[r²SCAN] Ca₂PdIn (P4/mmm), (110) face, thickness t = 9.9 Å: electron work function = 3.03 eV
[SCAN+rVV10] SrRu4Sb12 (Im-3): density of states N(E) averaged over approximately EF ± 0.4 eV = 0.627 states/eV per atom
[r²SCAN] Ge₂N₂O (Cm), Rh_Ge, 1/12 substitution: substitution energy E_sub = 4.67 eV
[GGA-PBEsol] NiTi (I4/mmm): E_f = -0.37 eV atom⁻¹; vs measured: NiTi (phase not stated): formation enthalpy = -0.351 eV/atom
[r²SCAN+D3(BJ)-ATM] Mg₂RhIn₃ (Pmma): density of states N(E) averaged over approximately EF ± 0.4 eV = 0.314 states/eV per atom
[vdW-DF-cx] HfTiVSe6 (Cm), sheet, 2 layers: electron work function = 5.63 eV
[Stillinger-Weber (force field)] ordered Cd₀.₆₂₅Hg₀.₃₇₅Te (P4̄): G_Hill = 17.73 GPa, VRH Young's modulus = 46.70 GPa, elastic constant C11 = 60.61 GPa, elastic constant C12 = 33.47 GPa, elastic constant C13 = 33.39 GPa, elastic constant C33 = 60.73 GPa
[r²SCAN] K₃TiCl₆ (R3̄) (remark: doubtful): effective mass of electrons = 5.83 m_0
[HSE] V₅Mo₄Rh (P4/mmm), (101) face, thickness t = 11.9 Å (remark: doubtful: it includes the strain energy of another functional's geometry): surface energy σ = 3.19 J/m2
[MACE-MPA-0 (machine-learned potential)] hexagonal Mn3Ge (P63/mmc), Na substituting for Mn, 1 in 18: substitution energy E_sub = 2.25 eV
[r²SCAN+rVV10] CaScPt₂Al (I4̄m2), neutral Al_Ca, 25-atom simulation cell, with respect to the elemental phases (remark: doubtful: it includes the strain energy of another functional's geometry): ΔEf = 1.69 eV
[HSE] YAlN₂ (Pna2₁), (100) face, thickness t = 11.9 Å: ⟨dNN⟩ = 1.928 Å, slab thickness between the outermost nuclei = 10.48 Å, minimum distance between any two atoms = 1.771 Å
[GGA-PBEsol] GaAl₄InP₃Sb₃ (Pm): mean atomic volume = 25.2 Å³/atom
[HSE] A15 triniobium tin, Pt_Nb, 1/24 substitution: density of states N(E) averaged over approximately EF ± 0.4 eV = 0.724 states/eV per atom
[HSE] trirutile Ta₂VO₆, P_O (site 2 of 2), 1/24 substitution (remark: not the ground state): substitution energy E_sub = 6.96 eV
[DFT-LDA] SrAl4O7 (C2/c), Sc substituting for Al (site 2 of 2), 1 in 8 (remark: doubtful: it includes the strain energy of another functional's geometry): substitution energy E_sub = -0.20 eV
[r²SCAN] LaPSe (Pnma), (010) face, thickness t = 11.6 Å: ⟨dNN⟩ = 2.681 Å, slab thickness between the outermost nuclei = 10.30 Å, minimum distance between any two atoms = 2.137 Å
[GGA-PBEsol] Pd₆Bi₅AsSb₂ (P1), distant dopant pair: minimum distance between the two arsenic atoms = 4.898 Å
[PET-OMat-S (machine-learned potential)] PtTe₅ (Cmmm), Pd_Pt, 1/6 substitution: substitution energy E_sub = 0.13 eV
[MS1] Zr4CuC2 (Cmcm), neutral Cu-on-Zr antisite (next to 3 C), 28-atom cell, from the pure elements (remark: doubtful: it includes the strain energy of another functional's geometry): ΔEf = 2.88 eV
[optB88-vdW] Nb₈Mn (I4/mmm), (100) face, thickness t = 9.7 Å: density of states N(E) averaged over approximately EF ± 0.2 eV = 1.119 states/eV per atom
[AM05] WNi₂ (P6/mmm): elastic constant C13 = 137.5 GPa, elastic constant C33 = 575.7 GPa, elastic constant C44 = 71.41 GPa, Poisson's ratio (Hill) = 0.323, polycrystalline longitudinal sound velocity = 5.569 km s⁻¹, vt (polycrystal) = 2.848 km s⁻¹
[r²SCAN+SOC] Ta2NbW3 (Cmmm), neutral Nb-on-W antisite (next to 2 Nb and 6 Ta), 36-atom cell, from the pure elements (remark: doubtful: it includes the strain energy of another functional's geometry): ΔEf = 0.21 eV
[GGA-PBEsol] Sc₂S₂Se (Immm), Br_Se, 1/7 substitution (remark: doubtful): substitution energy E_sub = -0.22 eV
[CAM-B3LYP] SrB₂SnS₆ (P1̄): theoretical band gap Eg = 4.96 eV
[r²SCAN+rVV10] B2 CoFe (Pm3̄m), Ir_Co, 1/16 substitution: density of states N(E) averaged over approximately EF ± 0.4 eV = 0.464 states/eV per atom, spin polarisation near the Fermi level = -43.11 %, net magnetic moment of the simulation cell (spin only) = 76.57 μB, maximum site-projected spin moment = 3.126 μB
[HSE] Sb₃Se₄, neutral Vac_Se (6-fold site) in a sheet, 28-atom supercell (remark: doubtful: the average over energy may be far from the value at the Fermi level itself, and can even change the other way): density of states N(E) averaged over approximately EF ± 0.4 eV = 0.118 states/eV per atom
[r²SCAN] LaInAl (P6̄m2): theoretical band gap Eg = 0.00 eV
[DFT-LDA] α-MoB2 (P6/mmm), Sb substituting for Mo, 1 in 18: density of states N(E) averaged over approximately EF ± 0.4 eV = 0.472 states/eV per atom
[r²SCAN] MgLa2InN (P4/mmm), neutral In interstitial, 30-atom cell: density of states N(E) averaged over approximately EF ± 0.4 eV = 0.394 states/eV per atom
[HSEsol] Ir₃Ni (Pmmm), (110) face, thickness t = 6.5 Å: density of states N(E) averaged over approximately EF ± 0.2 eV = 0.918 states/eV per atom
[HSE] HfTa₄Ir₅ (P4/mmm), (110) face, thickness t = 4.1 Å: electron work function = 4.32 eV